Computed values

ordered In0.2Ga0.6Al0.2As (No. 5) (C2-type order, 50% pairs of dissimilar atoms) was studied in r2SCAN+D3(BJ) (remark: doubtful: it includes the strain energy of another functional's geometry), where its ΔE relative to the Imm2 ordered structure (40% unlike pairs) equals -0.741 meV/atom.